- Al3InP4 (#215), Cr incorporated on the Al sublattice, ordered phase of the alloy: HSE06 (remark: this method missed its lab check on levels) zero phonon line (hole capture at charge -1) 1.27 eV, relaxation energy (hole capture at charge -1) 0.21 eV, mean phonon energy (hole capture at charge -1) 36 meV, lower bound on the Huang Rhys factor (hole capture at charge -1) 5.7, classical barrier to nonradiative capture (hole capture at charge -1) 1.37 eV, emission peak if radiative (hole capture at charge -1) 1.06 eV
- a-InZnO (In:Zn = 1:3), O atom (neighbours Zn at 1.93 Å (which has 4 O), Zn at 1.94 Å (4 O), Zn at 1.94 Å (4 O), In at 2.26 Å (6 O)), defect-free, melt-quenched sample 5, broadened by 1 eV, energy scale aligned to the experimental peak of ZnO: r²SCAN with half a core hole (remark: not checked against measurements; a learned potential made the glass) peak cross-section of the O K-edge absorption (1st of 3 peaks) 0.79 Mb, peak cross-section of the O K-edge absorption (2nd of 3 peaks) 1.07 Mb, peak cross-section of the O K-edge absorption (3rd of 3 peaks) 0.67 Mb
- fluorinated ZnO(10-10) surface of wurtzite, 11.9 F per nm², C atom (bonded to O and 2 C; one of 2 alike) of intact adsorbed acetylacetone (enol), at a coverage of 0.75/nm²: r²SCAN ΔSCF on r²SCAN+rVV10 geometries (remark: not checked against measurements; the surface is metastable, as it has a lower form; at best metastable, as a reacted form is lower; a bond of the surface opens) initial-state part of the C 1s shift (relative to C bonded to O and 2 C in gaseous Hacac, C-O 1.25 Å, C-C 1.43 to 1.50 Å) 2.28 eV
- amorphous oxide with a metal composition of In:Ga:Zn = 3:1:2, O atom (bonded to 3 In and 1 Zn; 3.34 Å from the defect) at an O vacancy with one H 3.6 Å away (charge -1; as H on metal; the missing O was bonded to 3 In and 1 Ga; the metals nearest to the vacant site are Zn at 1.5 Å, Ga at 1.6 Å, In at 2.5 Å, Zn at 2.8 Å and Zn at 3.5 Å): r2SCAN (remark: such values missed their lab check; a learned potential made the glass; it may ionize in a larger cell; metals trap two of the electrons, and in HSE06 such forms are almost never as stable as charge +1) quadrupole coupling C_Q of ¹⁷O -3.63 MHz, field-gradient asymmetry η 0.24
- a single Pt adatom on Ta(110) under 1.5% of biaxial tension: PBEsol (remark: the same calculation in r2SCAN+rVV10 missed its lab check on metal adatoms) adsorption energy from the free atom (negative if bound) -7.718 eV
- Si vacancy near the SiO2/4H-SiC(1-100) interface, in 4H-SiC at 0.2 Å from interface 2, a (3C, 1O)-coordinated site: HSE06 (remark: one site in one model; a broken-symmetry spin state; this method missed its lab check) effective correlation energy U (charge -2) 0.95 eV
- Rh(100) slab, initially bare, with N surface coverage of 10.5 atoms per square nanometre, 1.15 nm² surface cell: r²SCAN+rVV10 (remark: a rebuilt layer, which a real surface needn't reach; its electronic state is in doubt; r2SCAN+rVV10's magnetism here may be an artefact) number of broken back bonds in the cell 8
- amorphous oxide with a metal composition of In:Ga:Zn = 3:1:1, In atom (bonded to 6 O; to 5 O without the defect; 2.70 Å from the defect) at interstitial H (charge -1; as a hydroxyl; nearest metals Zn at 2.5 Å, Ga at 2.7 Å, In at 2.7 Å, Zn at 2.7 Å and In at 2.9 Å): HSE06 on r²SCAN geometries (remark: such values missed their lab check, which had only other elements; a learned potential made the glass; it may ionize in a larger cell; metals trap two of the electrons, and in HSE06 such forms are almost never as stable as charge +1) quadrupole coupling C_Q of ¹¹⁵In 130 MHz
- a-InGaO (In:Ga = 1:1), O atom (bonded to 3 In and 1 Ga; to 3 In without the defect; 2.19 Å from the defect) at an O vacancy holding two H (charge 0; as two H on metals; the missing O was bonded to 2 In and 1 Ga; nearest metals Ga at 1.7 Å, In at 2.2 Å, In at 2.2 Å, In at 3.6 Å and Ga at 3.7 Å): HSE06 on r²SCAN geometries (remark: such values missed their lab check; a learned potential made the glass) quadrupole coupling C_Q of ¹⁷O 2.05 MHz
- In at the Σ5 (210)[001] symmetric tilt grain boundary in fcc Ir, substituting on the most open Ir site, one solute atom per 0.83 nm²: r2SCAN (remark: this method missed its lab check) segregation energy from a substitutional site in bulk Ir (negative if bound) -1.13 eV
- the reaction MoOCl4* → MoOCl3* + Cl* on Si-terminated tetragonal MoSi2(112) precovered with 7.3 H per nm², 1.24 nm² cell: r²SCAN+rVV10//rev-vdW-DF2 (remark: the same calculation in rev-vdW-DF2 missed its lab check on clean surfaces' barriers; the saddle has no imaginary mode on a rigid slab; the surface itself rearranges; the layer rearranges into a higher form than its reference, and a lower one may exist; any barrier to entering the layer is left out) energy of the transition state relative to the gas-phase reactant -2.43 eV
- the reaction Si2Cl6* → 2 SiCl3* on Si-terminated C54-TiSi2(111) precovered with 8.8 CH3 per nm², 1.36 nm² cell: harmonic transition-state theory on RPBE//rev-vdW-DF2 (remark: the surface itself rearranges; the layer rearranges into a higher form than its reference, and a lower one may exist; may include a further rebuilding of the surface; only an estimate, as no saddle converged; may be too fast, as any rise to the separated fragments isn't counted) log10 of the reaction probability per collision from the gas (300 °C, if the layer doesn't block it) -68.9
- gaseous ScCl2(NEt2)⁺, doublet, cation of: dichloro(diethylamido)scandium: ωB97X-D3(BJ) Sc-Cl distance (center to ligand) 2.236 Å, Sc-N distance 2.156 Å, Cl-Sc-Cl angle 129 degrees, smallest Cl-Sc-N angle 111 degrees, largest Cl-Sc-N angle 112 degrees
- wurtzite Zn0.67Mg0.33O(0001) capacitor with short-circuited Rh(111) electrodes, MFM stack with abrupt interfaces, single-domain FE of 8 cation layers, lower-fraction cation in ordered zigzag chains, FCC rhodium strained to the FE lattice: PBEsol with a finer k-mesh on r²SCAN+rVV10 geometries (remark: the same calculation in r2SCAN+rVV10 missed its lab check; a band edge is near the Fermi level in r2SCAN+rVV10, so carriers may spill into the film; includes any change in the interface's bonding) change in the electron barrier on polarization switching (pointing away from the electrode minus toward it) -0.56 eV
- otherwise H-covered Si(001)-2×1, band of the Si-Cl stretch of Cl bonded to Si (one mode per cell) at the reacting site before the step Cl* + H* → HCl(g) (with both atoms from the first of two neighbouring top atoms that aren't dimerised (SiH-Cl and SiH-H); each site atom also has an outer H), 2.4 nm² cell: rev-vdW-DF2 harmonic wavenumber 510 cm-1
- bare W(100), one impact of a neutral 25 eV He atom, incident along the normal, on a line that passes 1.81 Å from W at the top and 1.89 Å from W at the top, slab at 0 K, depths below the host's highest atom, negative above it: r²SCAN molecular dynamics (remark: the total energy wasn't well conserved; one trajectory, not a mean) kinetic energy of the projectile (at 12.2 fs) 16.38 eV, kinetic energy of the projectile (at 14.5 fs) 16.43 eV, kinetic energy of the projectile (at 24.6 fs) 0.74 eV, kinetic energy of the projectile (at 38.6 fs) 13.85 eV, kinetic energy of the projectile (at 75.2 fs) 6.30 eV, kinetic energy of the projectile (at 122.8 fs) 1.81 eV
- amorphous Al2O3 with a surface OH concentration of 7.2 per nm², reaction O-H* + ZnEt2 → O-ZnEt* + C2H6 (first ligand exchange), 1.11 nm² surface cell: RPBE//r²SCAN+rVV10 (remark: not checked against measurements; one patch of a glass that a learned potential made) adsorption energy before reaction (negative if bound) 0.46 eV, reaction energy (from the separated reactants to the separated products) -1.34 eV, reaction energy (from the separated reactants to the separated products, at the best site found) -1.39 eV, reaction energy (from the separated reactants to the adsorbed products, before desorption) -0.94 eV, desorption energy of the gaseous product -0.40 eV
- N_Si near the SiO2/Si(001) interface, 8.9 Å into Si from interface 1, 4-fold Si-coordinated site: HSE06 (remark: one site in one model) net spin moment (charge state -1) 0.00 μB, length of the N atom's shortest bond, to Si (charge state -1) 1.807 Å, intrinsic atomic orbital (IAO) charge of the N atom (charge state -1) -1.00 e
- gas-phase reaction RuCl3F + HF → RuCl2F2 + HCl: PW6B95-D3(BJ)//ωB97X-D3(BJ) (remark: the same calculation in ωB97M-V missed its lab check on transition metals' reaction enthalpies; a ground state's spin is unsure) reaction enthalpy at 298 K 52.8 kJ/mol
- amorphous oxide with a metal composition of In:Ga:Zn = 1:3:2, O atom (of a hydroxyl; neighbours Zn at 2.04 Å (which has 4 O), Ga at 2.13 Å (6 O), In at 2.47 Å (5 O); H at 0.971 Å; 0.97 Å from the defect) at interstitial H (charge -1; as a hydroxyl; nearest metals Zn at 2.4 Å, Ga at 2.4 Å, In at 2.7 Å, Zn at 2.8 Å and Zn at 2.8 Å): HSE06 ΔSCF on r²SCAN geometries (remark: a learned potential made the glass; metals trap two of the electrons, and in HSE06 such forms are almost never as stable as charge +1; without the cell's charged background, about 0.2 eV higher per unit of positive charge) core-level O 1s binding-energy shift (relative to its element's mean in the defect-free film) 1.10 eV
- gas-phase dissociative ionization e⁻ + AlCl3(PMe3) → AlCl2(PMe3)⁺ + Cl + 2 e⁻: CCSD(T)//ωB97X-D3(BJ) (remark: not checked against measurements) thermochemical threshold energy at 0 K 10.93 eV
- wurtzite GaN (#186), Mn–vacancy defect pair (Mn_Ga–V_N), overall spin moment 3 μB when the defect charge is +2, 4 μB when it is +1: r2SCAN (remark: the carrier changes its orbital on the way; from an extrapolated curve; such barriers missed their lab check, and real ones can be far lower) classical capture barrier from the configuration-coordinate curves (electron capture at charge +2) 0.56 eV
- monoclinic HfO2 (#14), C–Sc defect pair (C_O–Sc_Hf), charge 0, spin 1/2, on the O site with 3 Hf at a mean 2.08 Å, about C1 symmetry, nucleus: C with 1 O at 1.39 Å, 2 Hf at 2.25 to 2.49 Å and 1 Sc at 2.29 Å, part of the defect and with the most spin: r²SCAN on HSE06 geometries (remark: in a test radical the isotropic part was over 25% off the all-electron value) isotropic ¹³C hyperfine coupling a 124 MHz, axial ¹³C hyperfine coupling b (A∥ = a + 2b) 62.4 MHz
- Sb at the Mo/TiN coincidence phase boundary, (110) plane of Mo against the Ti-terminated (111) plane of TiN, 0.98 nm² of interface per solute atom, surface cell ratio 14:13, relative rotation 0.8°, residual TiN strain 0.2% / -2.7%: PBEsol (remark: the same calculation in r2SCAN missed its lab check; an idealized interface, with no sites tried inside the TiN) Rice-Wang change in the work of separation per solute atom (negative if embrittling) (solute on the Mo fracture surface) -1.73 eV
- the reactant complex of the gas-phase ligand exchange WO(CH3)F3 + Al(CH3)3 → WO(CH3)2F2 + Al(CH3)2F, singlet: PBE0-D3(BJ)//ωB97X-D3(BJ) (remark: not checked against measurements) enthalpy at 298 K relative to the separated reactants -34.6 kJ/mol
- •N=Si2 center near the interface of Si3N4 on Si(001), 1.6 Å into the amorphous Si3N4 from interface 1, total charge 0, reaction: N-H → bare N + H in a nearby bond: HISS + transition-state theory with a kT/h prefactor (remark: one path at one site in one model; the bonds that change differ from those named; not checked against measurements) log10 of the zero-point-corrected forward rate per second (at 125 °C) -17.6, log10 of the zero-point-corrected forward rate per second (at 400 °C) -4.9
- hydroxylated monoclinic ZrO2(-111) surface (4.5 bridging OH/nm²), Si atom (in C4H13N2Si; bonded to H and 2 N, and to O of the surface) of the adsorbed product of the step O-H* + SiH(NMe2)3 → O-SiH(NMe2)2* + HNMe2, at a coverage of 0.75/nm²: HSE06 ΔSCF on r²SCAN+rVV10 geometries (remark: its lab check passed, but had no case like this; the product may have lower forms) core-level Si 2p3/2 binding energy (from the vacuum level of the adsorbate-free surface, calibrated to one measured line) 106.08 eV
- SiH3Cl adsorbed on Ru/Si-terminated CsCl-type RuSi(110) precovered with 6.2 CO per nm², 0.97 nm² cell: RPBE//rev-vdW-DF2 (remark: the same calculation in rev-vdW-DF2 missed its lab check on clean surfaces; it may split as it lands; an adsorbed state may be short-lived) change in adsorption energy from the clean surface (positive if weaker) 1.05 eV
- aqueous conversion of [Zn(C3H4N2)2(OH)(H2O)2]⁺ (trigonal bipyramidal, singlet, ligand bound by 2 ring N, protonated at ring N ×2) to [Zn(C3H3N2)(C3H4N2)(H2O)3]⁺ (trigonal bipyramidal, singlet, ligand bound by 2 ring N, protonated at ring N), balanced by liquid water; ligand, in any protonation state: pyrazole: LC-ωPBE-D3(BJ)/SMD//B3LYP-D4 with no outer waters (remark: not checked against measurements) standard Gibbs energy change at 25 °C 6.5 kJ/mol
- amorphous In-Ga oxide (In:Ga = 1:5), O atom (neighbours Ga at 1.85 Å (which has 4 O), Ga at 1.92 Å (5 O), Ga at 1.98 Å (5 O)), defect-free, quenched sample 1, 1 eV broadening, energy scale calibrated to ZnO's measured peak: r²SCAN with half a core hole (remark: such values missed their lab check; a learned potential made the glass) onset of the O K-edge absorption (where the cross-section reaches 0.25 Mb) 532.54 eV, centroid of the O K-edge absorption (over 528 to 548 eV) 539.37 eV, peak energy of the O K-edge absorption (1st of 3 peaks) 534.5 eV, peak energy of the O K-edge absorption (2nd of 3 peaks) 538.6 eV, peak energy of the O K-edge absorption (3rd of 3 peaks) 542.9 eV
- Al2Pt (#225), freestanding [110]-oriented nanowire, 0.46 nm in diameter,, Al3Pt per period, 4 atoms in total: RPBE on rescaled r²SCAN geometries (remark: not checked against measurements) excess energy over the bulk crystal (0 K, surplus atoms referred to Al metal) 1.223 eV/atom, excess energy per nominal surface area (0 K, surplus atoms referred to Al metal) 1.28 J/m²
- adsorbed Ni(CO)4 on the Ni-terminated δ-phase Ni2Si(100) slab (lattice parameters b < a < c) with a preadsorbed CH3 coverage of 5.7 nm⁻², surface cell area 1.05 nm²: rev-vdW-DF2 (remark: the layer rearranges into a higher form than its reference, and a lower one may exist; it may split as it lands) shortest bond from adsorbate Ni to surface Ni 2.56 Å, shortest bond from adsorbate C to surface Ni 1.83 Å, longest Ni-C bond length within the adsorbate 1.99 Å, longest C-O bond length within the adsorbate 1.18 Å